## glassy InGaZnO4, O atom (bonded to 2 In and 1 Ga; 2.97 Å from the defect) at interstitial H (charge -1; as H on metal; nearest metals Ga at 1.6 Å, Zn at 2.0 Å, Ga at 2.8 Å, In at 3.0 Å and Ga at 3.3 Å)
r2SCAN meta-GGA results
remark: not checked against measurements; a learned potential made the glass; usually not the lowest form at this charge; includes a lasting rearrangement of the glass; without the cell's charged background, about 0.2 eV higher per unit of positive charge; with the core hole its sign may differ
initial-state contribution to the O 1s binding energy shift from the average over O atoms in the defect-free film: -0.06 eV
initial-state ΔBE(O 1s) vs. the same atom without the defect: -0.06 eV

## rock-salt LaSb [Fm-3m], geometry optimized at the r²SCAN level
r2SCAN + Boltzmann transport with a constant mean free path results
remark: not checked against measurements; without dispersion, so weakly bound layers or chains may lie too far apart; its Fermi surface is small, so slight doping could change this greatly
transverse ordinary magnetoresistance Δρ/ρ0 (three-axis mean, B × mean free path = 100 T·nm): 8.2 %
transverse ordinary magnetoresistance Δρ/ρ0 (three-axis mean, B × mean free path = 1000 T·nm): 270 %
longitudinal orbital MR ratio [ρ(B) − ρ(0)]/ρ(0) at Bℓ = 100 T nm, three-axis mean: 0.81 %
longitudinal orbital MR ratio [ρ(B) − ρ(0)]/ρ(0) at Bℓ = 1000 T nm, three-axis mean: 3.4 %

## La–Al co-doped polar o-phase HfO2 (Pca2_1) with La on 3.12% and Al on 3.12% of cation sites, compensated by vacancies on 1.56% of O sites, zero external stress, one Hf30LaAlO63 SQS supercell, one domain, index 1 for the long axis and 3 for the polar axis, pointing along P relative to fluorite
DFT-LDA results
remark: not checked against measurements
stiffness coefficient C11: 383 GPa
stiffness coefficient C22: 366 GPa
stiffness coefficient C33: 353 GPa
stiffness coefficient C23: 115 GPa
stiffness coefficient C13: 111 GPa
stiffness coefficient C12: 149 GPa

## gas-phase ion-pair formation e⁻ + n-C6H14 → CH3CH2CHCH2CH2CH3⁺ + H⁻ + e⁻, parent molecule: hexane
r2SCAN-D4//ωB97X-D3(BJ) results
remark: not checked against measurements
thermochemical threshold at 0 K: 10.26 eV

## amorphous In-Ga-Zn-O (In:Ga:Zn = 5:1:6), In atom (bonded to 6 O at 2.09 to 2.60 Å), quenched, defect-free, sample ID 1
r2SCAN with semicore states results
remark: such values missed their lab check, which had only other elements; a learned potential made the glass
¹¹⁵In nuclear quadrupole coupling constant (C_Q): 238 MHz

## amorphous In-Ga-Zn-O (In:Ga:Zn = 3:1:2), In atom (neighbours O at 2.08, 2.09, 2.11, 2.12 and 2.25 Å; nearest metal Ga at 3.12 Å; 4.31 Å from the defect) at an O vacancy (charge +1; the missing O was bonded to 1 In, 2 Ga and 1 Zn; nearest metals In at 1.8 Å, Ga at 2.1 Å, Zn at 2.1 Å, Ga at 2.2 Å and In at 3.8 Å)
HSE06 on r2SCAN geometries results
remark: not checked against measurements; a learned potential made the glass; it may ionize in a larger cell; this method's Ga and In couplings were 30 to 70% too small in two measured radicals; the isotropic part lacks core polarization; this form is never the stable one in HSE06
isotropic hyperfine parameter a for In-115: 98.0 MHz
A_min(¹¹⁵In) (hyperfine principal value of smallest magnitude): 96.0 MHz
middle eigenvalue of the In-115 hyperfine matrix (ordered by magnitude): 96.0 MHz
¹¹⁵In hyperfine interaction along the principal axis of strongest coupling: 102 MHz

## the gas-phase reaction [GeMe2]2 → 2 GeMe2
a collision-limit estimate on ωB97M-V//PBE0-D3(BJ) results
remark: not checked against measurements; unsure, as CCSD(T) disagrees; a structure keeps a stray imaginary mode
log10 k∞ (s⁻¹), upper bound, 200 °C: 4.4
log10 k∞ (s⁻¹), upper bound, 300 °C: 6.8
log10 k∞ (s⁻¹), upper bound, 400 °C: 8.5

## single-layer MoS2 stacked on polar single-layer CuGaP2Se6, (2×2)/(1×1) supercell, lattice mismatch taken up by the polar layer, its dipole and Cu side facing MoS2
HSE06 on r2SCAN+rVV10 geometries results
remark: not checked against measurements
valence band maximum relative to the vacuum above (at K in the supercell's folded zone): -6.138 eV
layer 1 contribution to the VBM (layers counted from the bottom): 98 %
layer 2 contribution to the VBM (layers counted from the bottom): 2 %
conduction band minimum relative to the vacuum above (at K in the supercell's folded zone): -4.213 eV
fraction of the CBM probability density in layer 1 from the bottom: 0.00 %
fraction of the CBM probability density in layer 2 from the bottom: 100 %

## SiCl4 adsorbed on amorphous Si3N4 with 4.3 NH2 and 4.3 NH per nm², coverage 0.86 per nm², intact
r2SCAN+rVV10 results
remark: one small patch, and a learned potential made the glass; the surface is metastable, as it has a lower form; a bond of the surface opens
net charge of the adsorbed species by Bader partitioning: -0.08 e
adsorption-induced vacuum level shift: 1.58 eV

## freestanding Hf0.5Zr0.5O2 membrane with (-111) faces and 3 cation layers, derived from the monoclinic P21/c polymorph, Hf planes alternating with Zr planes, H2O coverage: 4 per 44 Å² cell on each face
HSE06 on r2SCAN+rVV10 geometries results
remark: the same calculation in r2SCAN+rVV10 missed its lab check
surface energy σ (mean of both faces, relative to the crystal and free H2O at 0 K): -0.3 J/m²
total-energy change on adsorption per H2O added to the pristine slab (negative if stabilizing): -0.954 eV

## bare NiAl(110) versus amorphous HfO2 with 6.7 OH per nm², initial uptake of tetrakis(dimethylamido)hafnium with no inhibitor, precursor at 10 Pa
transition-state theory on optB88-vdW//r2SCAN+rVV10 (no better than guessing on published processes) results
remark: r2SCAN+rVV10 missed its lab check on sticking probabilities; first steps on ideal surfaces, not a film's selectivity; one patch of a glass that a learned potential made; this approach missed its lab check on selectivity; uptake on NiAl(110) may be too high
log10 of the uptake rate on NiAl(110) over that on HfO2 at 150 °C: 0.0
log10 of the uptake rate on NiAl(110) over that on HfO2 at 250 °C: 0.0
log10 of the uptake rate on NiAl(110) over that on HfO2 at 350 °C: -0.5

## surface step SiBr* + H* → HBr* + Si* over Si-terminated MoSi2(112) (tetragonal phase)
harmonic transition-state theory on RPBE//rev-vdW-DF2 results
log10 of the reverse rate coefficient in s⁻¹ per surface site at 300 °C, for unit coverages of the reacting species: 11.7

## gas-phase dissociative electron attachment e⁻ + NiCl2(SMe2) → NiCl2⁻ + Me2S
r2SCAN-D4//ωB97X-D3(BJ) results
remark: not checked against measurements
thermochemical threshold at 0 K: -1.45 eV

## NiAl [Pm-3m], free-standing 0.74 nm thick (111) film, 9 atomic layers, both faces Al-terminated, 300 K, current along [10-1]
PBEsol on rescaled r2SCAN geometries results
remark: not checked against measurements
G_ball/W (ΔEF = -0.2 eV): 9.37 G₀/nm
G_ball/W (ΔEF = -0.1 eV): 8.82 G₀/nm
G_ball/W (ΔEF = +0.1 eV): 8.94 G₀/nm
G_ball/W (ΔEF = +0.2 eV): 9.23 G₀/nm

## organosilicate glass (SiCOH) with one methyl group to three Si (modelled as Si30C10O55H30), reaction Si-O + NH3 → Si-NH2 + H-O of one molecule with one Si-O bond, at one 1.63 Å bond picked for a low transition state, with the attacked Si bonded to 4 O, and the leaving O to 2 Si at an angle of 126° to the bond
rev-vdW-DF2 on r2SCAN+rVV10 geometries results
remark: barely checked against measurements; the glass is a bond-switching model; probably about 0.2 eV too low, to judge by coupled cluster on molecules
relative TS energy ΔETS (w.r.t. the gas-phase reactant and guest-free glass): 0.56 eV
energy barrier relative to the most stable pre-reaction complex at the bond: 0.96 eV

## C2H5* → C2H4* + H* on Mo(110)
harmonic transition-state theory on RPBE//rev-vdW-DF2 results
log10 of the forward rate constant in s⁻¹ at 200 °C: 10.3
log10 of the forward rate constant in s⁻¹ at 300 °C: 10.8
log10 of the forward rate constant in s⁻¹ at 400 °C: 11.1
log10 of the reverse rate coefficient in s⁻¹ per surface site at 300 °C, for unit coverages of the reacting species: 6.2